Within r2SCAN+SOC, conduction-band electrons in monoclinic Ca<sub>2</sub>ZrTiO<sub>6</sub> (P2<sub>1</sub>/c) is found to have a Seebeck coefficient at 300 K (doping 1e+18 per cm³) of -594 μV/K, a Seebeck coefficient at 300 K (doping 1e+19 per cm³) of -402 μV/K, a Seebeck coefficient at 300 K (doping 1e+20 per cm³) of -242 μV/K and a Seebeck coefficient at 300 K (doping 1e+21 per cm³) of -115 μV/K.